First-principles data

| compound | symmetry | case | method | remark | density of states within about 0.2 eV of the Fermi level [states/eV per atom] |
|---|---|---|---|---|---|
| Ru2CoAl3 | P4/mmm | (101) surface, 11.1 Å film | mTASK | doubtful: the cells may be in different spin or electronic states, so their differences needn't come from the stated change | 0.601 |